Simulation summary

PBEsol on r2SCAN+rVV10 geometries predicts that a short-circuited Mo(110)/wurtzite AlN(0001)/Mo(110) capacitor (8 cation planes thick, bcc Mo strained to fit the film, abrupt single-domain model, polarized from bottom to top, with one N moved from the film's outermost layer into the electrode at the top interface, one per 42 Å², neutral cell) (remark: not checked against measurements) has an energy to transfer that N atom into the electrode of 2.42 eV.